DFT results

## Ga4InIr3Ca2 (space group P-4m2)
r2SCAN meta-GGA results
average partial charge on calcium by Bader partitioning: 1.43 e
average partial charge on iridium by Bader partitioning: -1.43 e
average partial charge on indium by Bader partitioning: 0.29 e
average partial charge on gallium by Bader partitioning: 0.28 e